Relaxed structures from a DFT study of the reaction ZrCp(NMe2)3 → Zr(C5H5)(NMe2)2* + NMe2* (dissociative adsorption) on bare α-quartz SiO2(0001), closed by siloxane bridges

They can include metastable forms, forms that only their symmetry keeps from distorting, and reference structures, such as a clean host or a free molecule. Many lattices were held, and may come from another functional. Learned potentials proposed many of the starting structures, and made any amorphous part.

A slab (11 C, 37 H, 3 N, 77 O, 35 Si and 1 Zr atoms), relaxed in r2SCAN+rVV10 with the first 56 atoms held:
164
Lattice="12.8783 0 0 -6.4392 11.153 0 0 0 30" pbc="T T F"
O 4.898 0.035 6
H 0.004 0.703 6.009
O 0.299 1.628 6
H 8.283 2.296 6.009
O 8.578 3.221 6
H 3.683 3.89 6.009
O 3.978 4.815 6
H -0.916 5.483 6.009
O -0.621 6.408 6
H 7.363 7.076 6.009
O 7.658 8.001 6
H 2.764 8.669 6.009
O 3.058 9.595 6
H -1.836 10.263 6.009
H 6.634 0.006 6.192
H 2.035 1.599 6.192
H 10.314 3.192 6.192
H 5.714 4.786 6.192
H 1.115 6.379 6.192
H -3.484 7.972 6.192
H 4.794 9.565 6.192
O 7.541 0.274 6.441
O 2.942 1.867 6.441
O -1.658 3.46 6.441
O 6.621 5.053 6.441
O 2.022 6.647 6.441
O -2.578 8.24 6.441
O 5.701 9.833 6.441
Si 4.106 0.968 7.098
Si -0.493 2.562 7.098
Si 7.786 4.155 7.098
Si 3.187 5.748 7.098
Si -1.413 7.341 7.098
Si 6.866 8.935 7.098
Si 2.267 10.528 7.098
O 9.677 0.513 7.697
O 5.077 2.107 7.697
O 0.478 3.7 7.697
O 8.757 5.293 7.697
O 4.157 6.887 7.697
O -0.442 8.48 7.697
O -5.042 10.073 7.697
O -0.869 1.538 8.291
O 7.41 3.131 8.291
O 2.81 4.724 8.291
O -1.789 6.317 8.291
O 6.49 7.911 8.291
O 1.891 9.504 8.291
O -2.709 11.097 8.291
Si 10.744 0.739 8.89
Si 6.144 2.333 8.89
Si 1.545 3.926 8.89
Si -3.054 5.519 8.89
Si 5.225 7.113 8.89
Si 0.625 8.706 8.89
Si -3.974 10.299 8.89
O 10.227 4.063 9.445
O 1.025 7.25 9.449
O 6.542 0.877 9.452
O 1.945 2.472 9.454
O 5.624 5.657 9.45
O -3.58 8.843 9.453
O 4.705 10.439 9.455
O 10.152 1.572 10.134
O 5.56 3.167 10.137
O 0.956 4.759 10.135
O -3.642 6.351 10.137
O 4.636 7.946 10.136
O 0.033 9.538 10.135
O -4.563 11.133 10.135
Si 1.862 1.482 10.718
Si 10.141 3.075 10.709
Si 5.544 4.67 10.716
Si 0.942 6.262 10.714
Si -3.659 7.854 10.718
Si 4.623 9.448 10.719
Si 0.019 11.04 10.717
O 7.702 0.243 11.686
O 0.548 1.588 11.666
O 3.105 1.841 11.688
O 8.822 3.186 11.65
O -1.494 3.433 11.679
O 4.226 4.771 11.661
O 6.784 5.039 11.686
O -0.373 6.367 11.661
O 2.185 6.625 11.683
O 7.908 7.954 11.67
O -2.413 8.218 11.683
O 3.31 9.555 11.668
O 5.867 9.807 11.689
O -1.294 11.148 11.666
Si 7.83 0.32 13.302
Si 0.504 1.436 13.292
Si 3.229 1.914 13.304
Si 8.78 3.027 13.273
Si -1.371 3.508 13.294
Si 4.182 4.62 13.286
Si 6.908 5.105 13.304
Si -0.416 6.216 13.286
Si 2.308 6.695 13.299
Si 7.867 7.806 13.297
Si -2.288 8.29 13.299
Si 3.266 9.401 13.294
Si 5.991 9.88 13.305
Si -1.333 10.997 13.292
O 8.868 1.478 13.69
O 4.262 3.07 13.709
O -0.341 4.664 13.704
O 7.943 6.255 13.717
O 3.342 7.848 13.706
O -1.254 9.444 13.706
O -5.857 11.038 13.709
O -0.846 2.092 13.849
O 7.431 3.679 13.836
O 2.831 5.273 13.841
O -1.764 6.87 13.845
O 3.758 0.497 13.855
O 6.377 0.606 13.933
O 1.775 2.195 13.934
O 10.049 3.794 13.916
O 5.451 5.381 13.928
O 0.854 6.975 13.93
O 6.519 8.463 13.854
O -3.742 8.572 13.931
O 1.917 10.056 13.853
O 4.537 10.158 13.937
H 5.056 7.128 15.85
H 8.944 3.688 16.099
H 6.376 2.92 16.294
H 3.978 4.954 16.299
H -3.027 7.37 16.281
H -2.982 5.613 16.445
C 5.334 7.168 16.914
C 8.435 3.392 17.004
C -3.011 6.545 17.01
H 6.259 7.746 16.995
C 7.085 2.986 17.109
C 4.29 5.069 17.35
H 4.539 7.722 17.441
N 5.507 5.838 17.472
H -2.067 6.639 17.575
H 4.407 4.069 17.777
H -4.28 8.725 17.825
H 3.452 5.556 17.876
N 8.714 6.609 17.881
C 9.012 3.355 18.297
Zr 7.249 5.234 18.397
C 6.824 2.71 18.472
H 10.032 3.621 18.543
C -4.198 7.9 18.552
H 5.88 2.383 18.889
H -3.279 8.077 19.136
C 8.016 2.934 19.205
H 7.829 7.966 19.236
H 4.766 6.216 20.162
H 8.134 2.814 20.274
N 6.805 5.778 20.338
H 8.812 5.421 20.865
C 5.541 6.15 20.93
C 7.856 5.697 21.328
H 5.605 7.13 21.432
H 5.21 5.423 21.691
H 8.01 6.665 21.834
H 7.638 4.951 22.113

A slab (11 C, 37 H, 3 N, 77 O, 35 Si and 1 Zr atoms), relaxed in r2SCAN+rVV10 with the first 56 atoms held:
164
Lattice="12.8783 0 0 -6.4392 11.153 0 0 0 30" pbc="T T F"
O 4.898 0.035 6
H 0.004 0.703 6.009
O 0.299 1.628 6
H 8.283 2.296 6.009
O 8.578 3.222 6
H 3.683 3.89 6.009
O 3.978 4.815 6
H -0.916 5.483 6.009
O -0.621 6.408 6
H 7.363 7.076 6.009
O 7.658 8.001 6
H 2.764 8.669 6.009
O 3.058 9.595 6
H -1.836 10.263 6.009
H 6.634 0.006 6.192
H 2.035 1.599 6.192
H 10.314 3.192 6.192
H 5.714 4.786 6.192
H 1.115 6.379 6.192
H -3.484 7.972 6.192
H 4.794 9.565 6.192
O 7.541 0.274 6.441
O 2.942 1.867 6.441
O -1.658 3.46 6.441
O 6.621 5.054 6.441
O 2.022 6.647 6.441
O -2.578 8.24 6.441
O 5.701 9.833 6.441
Si 4.106 0.968 7.098
Si -0.493 2.562 7.098
Si 7.786 4.155 7.098
Si 3.186 5.748 7.098
Si -1.413 7.342 7.098
Si 6.866 8.935 7.098
Si 2.267 10.528 7.098
O 9.677 0.514 7.697
O 5.077 2.107 7.697
O 0.478 3.7 7.697
O 8.757 5.293 7.697
O 4.157 6.887 7.697
O -0.442 8.48 7.697
O -5.042 10.073 7.697
O -0.869 1.538 8.291
O 7.41 3.131 8.291
O 2.81 4.724 8.291
O -1.789 6.317 8.291
O 6.49 7.911 8.291
O 1.891 9.504 8.291
O -2.709 11.097 8.291
Si 10.744 0.739 8.89
Si 6.144 2.333 8.89
Si 1.545 3.926 8.89
Si -3.054 5.519 8.89
Si 5.224 7.113 8.89
Si 0.625 8.706 8.89
Si -3.974 10.299 8.89
O 1.945 2.47 9.45
O 4.71 10.438 9.45
O 6.543 0.879 9.456
O 10.223 4.065 9.458
O 5.631 5.661 9.454
O 1.024 7.25 9.452
O -3.57 8.847 9.456
O 10.155 1.572 10.137
O 5.553 3.169 10.134
O 0.951 4.757 10.135
O -3.643 6.354 10.136
O 4.632 7.946 10.135
O 0.039 9.54 10.138
O -4.572 11.129 10.132
Si 1.859 1.479 10.711
Si 10.142 3.073 10.722
Si 5.545 4.671 10.719
Si 0.94 6.259 10.715
Si -3.654 7.855 10.719
Si 4.625 9.449 10.714
Si 0.026 11.042 10.72
O 7.707 0.253 11.69
O 0.547 1.587 11.661
O 3.108 1.828 11.675
O 8.831 3.177 11.673
O -1.492 3.43 11.691
O 4.232 4.791 11.666
O 6.79 5.021 11.69
O -0.375 6.369 11.662
O 2.182 6.612 11.686
O 7.911 7.961 11.667
O -2.41 8.213 11.69
O 3.309 9.565 11.658
O 5.868 9.804 11.685
O -1.287 11.143 11.671
Si 7.834 0.321 13.306
Si 0.509 1.432 13.286
Si 3.241 1.91 13.289
Si 8.79 3.026 13.299
Si -1.364 3.506 13.307
Si 4.191 4.625 13.293
Si 6.914 5.097 13.306
Si -0.412 6.214 13.287
Si 2.313 6.687 13.301
Si 7.87 7.805 13.293
Si -2.286 8.284 13.306
Si 3.269 9.401 13.282
Si 5.993 9.878 13.301
Si -1.329 10.991 13.296
O 8.866 1.474 13.715
O 4.276 3.067 13.674
O -0.327 4.662 13.701
O 7.947 6.254 13.709
O 3.351 7.846 13.682
O -1.254 9.44 13.715
O -5.852 11.035 13.704
O 3.76 0.494 13.849
O 1.92 10.051 13.847
O 6.38 0.596 13.941
O -0.832 2.089 13.856
O 1.785 2.192 13.921
O 7.442 3.681 13.861
O 10.062 3.786 13.939
O 2.836 5.269 13.852
O 5.461 5.381 13.938
O -1.758 6.866 13.854
O 0.859 6.977 13.929
O 6.522 8.462 13.851
O -3.739 8.565 13.937
O 4.538 10.156 13.931
H 1.334 3.595 15.837
H 4.824 7.688 15.771
H 4.968 2.182 15.994
H 2.511 8.582 16.135
H 0.552 6.106 16.344
H 3.245 2.215 16.418
C 4.254 2.357 16.813
C 1.141 4.011 16.817
C 4.795 7.326 16.808
H 6.465 3.909 16.858
H 5.431 6.435 16.85
C 0.724 5.335 17.081
N 3.441 7.024 17.238
C 2.605 8.2 17.164
N 4.417 3.679 17.378
H 5.257 8.099 17.445
H 1.599 7.994 17.535
H 4.437 1.568 17.564
C 5.812 3.877 17.746
H 3.022 9.024 17.769
C 1.289 3.345 18.059
Zr 3.102 5.152 18.05
H 1.608 2.321 18.199
H 5.948 4.808 18.305
H 6.176 3.057 18.388
C 0.623 5.492 18.483
H 0.339 6.395 19.008
C 0.97 4.259 19.089
N 3.873 5.517 19.934
H 3.898 7.61 19.897
H 0.996 4.059 20.152
H 3.952 3.451 20.328
C 4.018 6.788 20.606
C 4.063 4.41 20.848
H 5.013 6.882 21.073
H 5.071 4.426 21.295
H 3.276 6.92 21.413
H 3.34 4.427 21.682

A slab (11 C, 37 H, 3 N, 77 O, 35 Si and 1 Zr atoms), relaxed in r2SCAN+rVV10 with the first 56 atoms held:
164
Lattice="12.8783 0 0 -6.4392 11.153 0 0 0 30" pbc="T T F"
O 4.898 0.035 6
H 0.004 0.703 6.009
O 0.299 1.628 6
H 8.283 2.296 6.009
O 8.578 3.222 6
H 3.683 3.89 6.009
O 3.978 4.815 6
H -0.916 5.483 6.009
O -0.621 6.408 6
H 7.363 7.076 6.009
O 7.658 8.001 6
H 2.764 8.669 6.009
O 3.058 9.595 6
H -1.836 10.263 6.009
H 6.634 0.006 6.192
H 2.035 1.599 6.192
H 10.314 3.192 6.192
H 5.714 4.786 6.192
H 1.115 6.379 6.192
H -3.484 7.972 6.192
H 4.794 9.565 6.192
O 7.541 0.274 6.441
O 2.942 1.867 6.441
O -1.658 3.46 6.441
O 6.621 5.054 6.441
O 2.022 6.647 6.441
O -2.578 8.24 6.441
O 5.701 9.833 6.441
Si 4.106 0.968 7.098
Si -0.493 2.562 7.098
Si 7.786 4.155 7.098
Si 3.186 5.748 7.098
Si -1.413 7.342 7.098
Si 6.866 8.935 7.098
Si 2.267 10.528 7.098
O 9.677 0.514 7.697
O 5.077 2.107 7.697
O 0.478 3.7 7.697
O 8.757 5.293 7.697
O 4.157 6.887 7.697
O -0.442 8.48 7.697
O -5.042 10.073 7.697
O -0.869 1.538 8.291
O 7.41 3.131 8.291
O 2.81 4.724 8.291
O -1.789 6.317 8.291
O 6.49 7.911 8.291
O 1.891 9.504 8.291
O -2.709 11.097 8.291
Si 10.744 0.739 8.89
Si 6.144 2.333 8.89
Si 1.545 3.926 8.89
Si -3.054 5.519 8.89
Si 5.224 7.113 8.89
Si 0.625 8.706 8.89
Si -3.974 10.299 8.89
O 10.384 4.065 9.3
O 6.573 0.888 9.428
O 1.94 2.464 9.406
O 0.999 7.221 9.367
O 4.756 10.465 9.455
O -3.797 8.819 9.571
O 5.74 5.746 9.672
O 5.341 3.19 9.977
O 1.881 -0.001 10.122
O 10.161 1.604 10.13
O 4.542 7.983 10.074
O 1.03 4.779 10.175
O -3.603 6.318 10.169
O 0.098 9.552 10.166
Si 10.278 3.142 10.599
Si 1.868 1.495 10.675
Si 0.918 6.31 10.683
Si 4.644 9.456 10.698
Si 0.064 11.074 10.703
Si 5.38 4.582 10.779
Si -3.695 7.793 10.838
O 8.966 3.552 11.447
O 3.951 5.006 11.464
O 5.182 0.082 11.63
O 7.738 0.377 11.643
O 0.559 1.605 11.622
O 3.112 1.879 11.628
O -1.332 3.44 11.561
O -0.444 6.415 11.57
O -2.395 8.373 11.626
O 5.954 9.688 11.629
O 2.065 6.92 11.66
O 3.361 9.712 11.662
O 8.071 7.524 12.03
O 6.253 4.158 12.098
Si 8.904 3.582 13.061
Si 3.939 4.935 13.091
Si 7.854 0.703 13.223
Si 0.541 1.453 13.242
Si 3.221 2.062 13.227
Si -1.191 3.587 13.169
Si -0.503 6.34 13.2
Si -2.275 8.488 13.241
Si 6.088 9.884 13.233
Si 2.141 7.018 13.276
Si 3.301 9.69 13.291
Si -1.287 11.148 13.257
O 8.626 2.059 13.524
O 4.062 3.38 13.526
O -0.215 4.796 13.595
O -5.763 11.058 13.621
O 7.977 4.718 13.656
O -1.867 6.994 13.75
Si 7.99 7.839 13.664
O -1.185 9.594 13.673
O 3.849 0.718 13.846
O -0.782 2.162 13.8
O 10.278 3.992 13.777
Si 6.395 4.529 13.762
O 2.643 5.57 13.774
O 5.226 5.673 13.776
O 3.139 8.162 13.773
O -3.69 8.947 13.838
O 6.39 0.812 13.879
O 1.773 2.255 13.894
O 0.665 7.245 13.863
O 6.551 8.524 13.908
O 4.668 10.297 13.871
O 2.124 10.582 13.9
O 8.163 6.823 14.867
N 6.243 3.749 15.275
H 8.312 3.415 15.619
H 4.242 4.304 15.736
H -2.379 5.818 15.92
H 7.265 2.028 16.004
H 4.604 2.582 15.978
C 7.34 3.123 16.007
C 5.013 3.6 16.042
H -2.635 10.408 16.056
H 5.373 6.562 16.271
H -4.338 10.036 16.267
H 10.414 4.122 16.394
H 6.088 9.125 16.51
C -3.357 9.946 16.744
C -2.389 5.144 16.792
Zr 8.451 7.07 16.878
H -0.924 8.833 16.878
H 7.304 3.461 17.048
N -3.016 8.564 17.015
H 5.231 3.798 17.096
C 5.915 6.986 17.107
C 6.309 8.343 17.225
H -1.412 5.244 17.29
C -1.688 8.47 17.586
N 9.388 5.458 17.689
H -3.366 10.55 17.669
H -1.444 7.439 17.847
C 6.411 6.294 18.232
H 6.299 5.238 18.433
C 7.041 8.488 18.428
H 9.251 3.501 18.467
H -1.597 9.079 18.501
C 9.333 4.547 18.804
H -5.394 9.402 18.797
C 7.115 7.219 19.046
H -2.634 4.613 19.418
H 8.478 4.767 19.445
H 7.626 6.995 19.973
